Calculated properties

## bare (100) face of Mo, recoil ejection of Mo from the surface, outward normal recoil of the highest atom, an Mo with 9 Mo-Mo surface bonds, cell area 0.79 nm², 0 K
RPBE on r2SCAN geometries results
remark: the same calculation in r2SCAN missed its lab check on differences between elements' cohesive energies
frozen-atom removal energy (to take neutral Mo far away with every atom frozen): 6.24 eV

## the gas-phase insertion NbH3Cp2 + SiCl2 → NbH2(SiHCl2)Cp2
ωB97M-V//ωB97X-D3(BJ) results
Eckart tunneling factor at the highest transition state (100 °C): 1
Eckart tunneling factor at the highest transition state (200 °C): 1
Eckart tunneling factor at the highest transition state (300 °C): 1
Eckart tunneling factor at the highest transition state (400 °C): 1

## a-InGaZnO$_4$ (6.9 OH/nm²), reaction O-H* + SiMe3(NHSiMe3) → O-SiMe3* + SiMe3(NH2) (first ligand exchange), simulation box cross-sectional area: 1.16 nm2
r2SCAN+rVV10 results
remark: one patch of a glass that a learned potential made
highest occupied level of the slab (before the step, relative to vacuum): -5.87 eV
lowest unoccupied level of the slab (before the step, relative to vacuum): -4.00 eV
change in the cell's outward dipole (at the transition state, from the surface before the step): 0.34 e Å

## pre-reactive complex for the protonolysis reaction Al(C$_2$H$_5$)$_2$(CH$_3$O) + CH$_3$OH → Al(C$_2$H$_5$)(CH$_3$O)$_2$ + C$_2$H$_6$ in the gas phase, singlet state
PBE0-D3(BJ)//ωB97X-D3(BJ) results
remark: not checked against measurements
enthalpy at 298 K relative to the separated reactants: -81.3 kJ/mol

## c-In$_2$O$_3$, $\mathrm{As_{O}}$, charge state +3, off-site As (interstitial–vacancy-like), free-carrier scattering neglected, defect concentration 1×10²⁰ cm⁻³
PBEsol (partly with r2SCAN force constants) + T-matrix and Boltzmann transport results
remark: the same calculation in r2SCAN missed its lab check on dopants that give free carriers; the defect's scattering is probably a little low
lattice thermal conductivity at 200 K: 9.42 W/(m K)
lattice thermal conductivity at 400 K: 5.71 W/(m K)
lattice thermal conductivity at 600 K: 4.34 W/(m K)

## Pt2Si [I4/mmm]
PBEsol + non-self-consistent spin-orbit coupling on rescaled r2SCAN geometries results
remark: not checked against measurements
bulk ballistic conductance per area at 300 K (along [110]): 0.515 ×10¹⁵ S/m²

## a-InGaO (In:Ga = 3:1), Ga atom (neighbours O at 1.85, 1.85 and 1.91 Å; nearest metal In at 3.16 Å; 1.86 Å from the defect) with the most spin in its sphere at an O vacancy with one H 2.6 Å away (charge 0; as H on metal; the missing O was bonded to 2 In and 1 Ga; the metals nearest to the vacant site are Ga at 1.9 Å, In at 2.3 Å, In at 2.3 Å, Ga at 3.0 Å and In at 3.4 Å)
LAK on r2SCAN geometries results
remark: a learned potential made the glass; this form is never the stable one in HSE06
net s spin on the atom (in its PAW sphere): 0.118 electrons
net p spin on the atom (in its PAW sphere): 0.112 electrons
net d spin on the atom (in its PAW sphere): -0.001 electrons

## aluminum on the zinc site near the interface of a-Al$_2$O$_3$ on a-InGaZn$_4$O$_7$, a-Al$_2$O$_3$ side, 0.0 Å from interface 2, site with 3 O nearest neighbors
DFT (r2SCAN) results
remark: one site in one model; shallow levels aren't counted
stable charge across the gap of amorphous InGaZn4O7: 1 e

## the reaction Ir(CH2CHCH2)3* → Ir(CH2CHCH2)2(CH2CHCH)* + H* on Ir(211) precovered with 2.2 CH2CHCH2 per nm², 1.82 nm² cell
harmonic transition-state theory on RPBE//rev-vdW-DF2 results
remark: may be too fast, as any rise to the separated fragments isn't counted; the reactant is unbound in this method, so this means little
log10 of the forward rate constant in s⁻¹ (200 °C): 11.4
log10 of the forward rate constant in s⁻¹ (300 °C): 11.7
log10 of the forward rate constant in s⁻¹ (400 °C): 11.9

## diamond-cubic Ge [Fd-3m], Al on Ge's site next to Ga on Ge's site, net spin 1 μB at charge -1 and 0 μB at charge -2
DD-r2SCAN results
remark: the pair isn't bound at some charges; from an extrapolated curve; such values missed their lab check
relaxation energy (charge -1, from the geometry of charge -2): 0.03 eV
Huang Rhys factor (charge -1, from the geometry of charge -2): 2.7

## single Ir interstitial in silicon-rich amorphous SiN:H with 13% H content, charge state +3, E$_F$ at midgap, averaged over the lowest-energy site of each cell
HSE06 on r2SCAN geometries results
remark: not checked against measurements; the glass is a bond-switching model
solution energy (against a free Ir atom): -3.15 eV

## Al3Ir [P63/mmc], free-standing 0.43 nm thick (11-20) film, 2 atomic layers, 300 K, current along [0001]
PBEsol on rescaled r2SCAN geometries results
remark: not checked against measurements
ballistic conductance per width (Fermi level shifted by -0.2 eV): 2.89 G₀/nm
ballistic conductance per width (Fermi level shifted by -0.1 eV): 2.79 G₀/nm
ballistic conductance per width (Fermi level shifted by +0.1 eV): 3.74 G₀/nm
ballistic conductance per width (Fermi level shifted by +0.2 eV): 3.64 G₀/nm

## α-Al2O3 [R-3c], Hf on Al's site next to a vacancy of O, charge -1, spin 1, about C1 symmetry, nucleus: O with 4 Al at 1.86 to 1.96 Å, 3.44 Å from the atom with the most spin
r2SCAN on HSE06 geometries results
remark: the ground state is unsure; in a test radical the isotropic part was over 25% off the all-electron value
isotropic ¹⁷O hyperfine coupling a: -17.4 MHz
axial ¹⁷O hyperfine coupling b (A∥ = a + 2b): -1.81 MHz

## AlP:Mg (F-43m, [Mg] = 1.5×10²¹ cm⁻³, 6.25% of the Al sublattice), non-SOC calculation, ordered array of neutral impurities, host at its undoped r2SCAN lattice constants
LAK on r2SCAN geometries results
remark: not checked against measurements
Fermi level below the valence band edge (undoped host with as many holes in rigid bands): 0.206 eV
density of states at the Fermi level (undoped host with as many holes in rigid bands): 1.1e+22 per eV per cm³

## (chd)Rh* + O* -> (cyclo[CH$_2$CHCHCHCHCH])Rh* + OH* on rhodium(100), chd: 1,3-cyclohexadiene
harmonic transition-state theory on RPBE//rev-vdW-DF2 results
remark: a bond is so stretched that an adsorbate may be little more than its pieces; a lower path, on which other bonds change too, may exist
log10 of the backward rate constant in s⁻¹ (300 °C, per site at unit coverages): 2.1

## monoclinic Ga$_2$O$_3$, $\mathrm{F_{O}}$–$\mathrm{Ti_{Ga}}$ center, charge +1, spin 1/2, on the O site with 3 Ga at a mean 1.91 Å and the Ga site with 6 O at a mean 2.00 Å, about C1 symmetry, nucleus: Ga with 5 O at 1.91 to 2.00 Å, 3.25 Å from the atom with the most spin
r2SCAN on HSE06 geometries results
remark: the isotropic part lacks core polarization; in a test radical the isotropic part was over 25% off the all-electron value
isotropic ⁶⁹Ga hyperfine coupling a: 67.8 MHz
axial ⁶⁹Ga hyperfine coupling b (A∥ = a + 2b): 0.95 MHz

## Cu(111) (clean surface), Cl atom (in AlCl2; bonded to Al) of the adsorbed product of the step AlCl3 → AlCl2* + Cl*, surface coverage 1.14 nm⁻²
PBEsol ΔSCF on r2SCAN+rVV10 geometries results
remark: not checked against measurements; the product may have lower forms
core-level Cl 2p3/2 binding-energy shift (relative to Cl bonded to Al in gaseous AlCl3, after adding the adsorbate-free surface's work function): -2.90 eV

## the reaction Ru(EtCp)(dmpd)* → Ru(CH3C(CH2)CHC(CH2)CH2)(EtCp)* + H* on Ru(10-15) precovered with 5.9 NH per nm², 1.69 nm² cell, dmpd: 2,4-dimethylpentadienyl
harmonic transition-state theory on rev-vdW-DF2 results
remark: this method missed its lab check on clean surfaces' barriers; the layer rearranges into a higher form than its reference, and a lower one may exist; the barrier may be far too high, as the path may not begin at the reactant's lowest pose; the search may have missed a lower arrangement of the layer; may be too fast, as any rise to the separated fragments isn't counted
log10 of the forward rate constant in s⁻¹ (200 °C): 0.0
log10 of the forward rate constant in s⁻¹ (300 °C): 2.2
log10 of the forward rate constant in s⁻¹ (400 °C): 3.7

## initially bare m-HfO$_2$($\bar{1}$11) in which O has been exchanged for S, 3.1 per nm², recoil ejection of HfS from the surface, collective outward-normal kick to HfS including bridging ligands, 4 Hf-O, 1 Hf-S and 1 S-Hf surface bonds, Hf 1.48 Å below the highest atom, 1.31 nm² cell, 0 K
DFT (r2SCAN) results
remark: on a coarse k-mesh that may miss the band edges
calculated band gap of the slab (before the kick): 2.93 eV

## V$_2$N [P$\bar{3}$1m], $\mathrm{Ir_{N}}$, most stable of the symmetry-inequivalent sites, chemical-potential limits from the pure elements or the onset of spontaneous vacancies, other compounds neglected
PBEsol on r2SCAN geometries results
remark: not checked against measurements
solution energy (V-rich, Ir from bulk Ir): 3.35 eV
solution energy (N-rich, Ir from bulk Ir): 6.72 eV

## amorphous oxide with a metal composition of In:Ga:Zn = 3:1:1, O atom (bonded to 2 In and 2 Zn; 3.38 Å from the defect) at an O vacancy with one H 3.9 Å away (charge -1; as H on metal; the missing O was bonded to 2 In and 1 Zn; the metals nearest to the vacant site are Ga at 1.1 Å, Zn at 1.8 Å, Zn at 2.0 Å, In at 3.3 Å and Zn at 3.4 Å)
HSE06 on r2SCAN geometries results
remark: such values missed their lab check; a learned potential made the glass; it may ionize in a larger cell; metals trap two of the electrons, and in HSE06 such forms are almost never as stable as charge +1
quadrupole coupling C_Q of ¹⁷O: 2.73 MHz

## diamond cubic Si [Fd-3m], Au on Si's site next to S on Si's site, charge 0, spin 1/2, about Cs symmetry, nucleus: Au with 3 Si at 2.35 to 2.38 Å and 1 S at 2.77 Å, part of the defect and with the most spin
DD-PBE0 on HSE06 geometries results
remark: transition-metal guests' couplings missed their lab check; the orbital term is left out, and may be large
isotropic ¹⁹⁷Au hyperfine coupling a: -33.3 MHz
axial ¹⁹⁷Au hyperfine coupling b (A∥ = a + 2b): 19.2 MHz

## gaseous MoH2Cl3, name: trichlorodihydridomolybdenum
binary-encounter-Bethe (BEB) theory on G0W0 levels//ωB97X-D3(BJ) results
remark: not checked against measurements
total electron-impact ionization cross section at 70 eV: 16.2 Å²
total electron-impact ionization cross section at 100 eV: 15.6 Å²
total electron-impact ionization cross section at 200 eV: 12.1 Å²
total electron-impact ionization cross section at 500 eV: 6.96 Å²
total electron-impact ionization cross section at 1000 eV: 4.18 Å²

## (001)-oriented polar orthorhombic Hf$_{0.5}$Zr$_{0.5}$O$_2$ (space group Pca2_1) between short-circuited (110)-oriented molybdenum electrodes, 8 cation planes thick, ordered alloy, bcc Mo strained to fit the film, abrupt single-domain model, polarization counted from cubic fluorite, with Ta in place of all the outermost cations and 1/2 O added for each outermost cation at its top interface, at the bottom electrode
PBEsol on r2SCAN+rVV10 geometries results
remark: the same calculation in r2SCAN+rVV10 missed its lab check; includes any change in the interface's bonding
change in the electron barrier on polarization switching (pointing away from the electrode minus toward it): 0.09 eV

## an O vacancy with 2 N in place of 2 O beside it near the interface of amorphous HfO2 on monolayer MoS2, 1.1 Å into the amorphous HfO2 from interface 1
TASK results
remark: one site in one model; a metastable level in HSE06; includes a wider rearrangement of the stack; the same calculation in HSE06 missed its lab check
transition level above valence band of monolayer MoS2 (+1/0): 0.57 eV

## amorphous oxide with a metal composition of In:Ga:Zn = 2:1:2, O atom (bonded to 2 In and 1 Ga; 3.82 Å from the defect) at interstitial H (charge -1; as H on metal; nearest metals Ga at 1.7 Å, In at 1.8 Å, Zn at 3.0 Å, In at 3.0 Å and Zn at 3.1 Å)
DFT (r2SCAN) results
remark: not checked against measurements; a learned potential made the glass; usually not the lowest form at this charge; includes a lasting rearrangement of the glass; without the cell's charged background, about 0.2 eV higher per unit of positive charge; with the core hole its sign may differ
initial-state O 1s binding-energy shift (relative to its element's mean in the defect-free film): 0.15 eV
initial-state O 1s binding-energy shift (relative to the same atom without the defect): 0.16 eV

## glassy SrTiO$_3$, reaction Sr-O + NH3 → Sr-NH2 + H-O of one molecule with one Sr-O bond, at one 2.54 Å bond chosen for a low-lying TS, where the attacked Sr has 6 O neighbors and the leaving O has 1 Ti and 3 Sr, at 98°, 109° and 133° to the bond
r2SCAN on r2SCAN+rVV10 geometries results
remark: not checked against measurements; a learned potential made the glass; other bonds change too; the search is unsure in glasses with a metal
energy of the molecule beside the bond before it reacts (relative to the free gas and the empty glass): -0.05 eV

## As$_2$Se$_3$ [C2/m], $\mathrm{Nb_{As}}$, Wyckoff letter i, multiplicity 4, bonded to 6 Se, mean bond length 2.68 Å
DD-RSH-CAM results
remark: this method missed its lab check
highest stable charge: 2 e

## Ta [P4$_2$/mnm], Cr diffusing interstitially
DFT (r2SCAN) results
Bader charge of Cr (in the lowest state): -0.80 e
magnetic moment of Cr (in the lowest state): 0 μB
relaxation volume (in the lowest state): 13.8 Å³
shortest Cr-Ta distance (in the lowest state): 2.16 Å

## Si$_3$H$_8$* → SiH$_3$SiHSiH$_3$* + H* reaction on PF$_3$-precovered (3.1 PF$_3$/nm²) RuSi(110) of CsCl type with Ru/Si termination, slab area 0.97 × 10⁻¹⁴ cm² per cell
optB88-vdW//rev-vdW-DF2 results
remark: not checked against measurements; an adsorbate has partly split; it may split as it lands; an adsorbed state may be short-lived
reaction energy (each species adsorbed separately): -0.10 eV

## GaP (110) surface, otherwise clean, reaction AsHC(CH3)3* → AsH* + H* + CH2C(CH3)2(g) (β-hydride elimination; the group's β H atom goes to a surface P atom that is bonded to its site) at two bonded surface atoms (Ga-AsHC(CH3)3 and P-H), slab model with a 1.25 nm² lateral cell
transition-state theory on RPBE//r2SCAN+rVV10 results
remark: not checked against measurements; a lower path may exist
log10 of the rate constant of crossing the barrier in s⁻¹ (400 °C): -1.3
log10 of the rate constant of crossing the barrier in s⁻¹ (550 °C): 1.7
log10 of the rate constant of crossing the barrier in s⁻¹ (700 °C): 3.8

## bare GaN(10-10), surface Ga atom (bonded to 3 N, and to C of the adsorbate; 0.2 Å above the adsorbate-free surface's top heavy atom) beside reacted Pt(MeCp)Me3 (split into C8H13Pt (on Ga and N) and CH3 (on Ga)), coverage 1.01 per nm²
r2SCAN+rVV10 results
remark: other products may be lower
shortest bond length Ga-N: 1.96 Å
longest bond length Ga-N: 2.03 Å
bond length Ga-C (to the adsorbate): 1.97 Å